DFT results

At the RPBE ΔSCF on r2SCAN+rVV10 geometries level, a surface Cu atom (bonded to 8 Cu, and to 2 C of the adsorbate; 0.1 Å above the adsorbate-free surface's top heavy atom; one of 2 alike) beside intact adsorbed pyridine on bare Cu(100) (coverage 0.99 per nm²) (remark: its lab check passed, but had no case like this) shows a binding energy of the Cu 2p3/2 photoemission line (zero at the Fermi level, calibrated using one measured line) of 932.83 eV and a binding energy offset of the copper 2p3/2 photoemission peak from the substrate's own peak of 0.02 eV.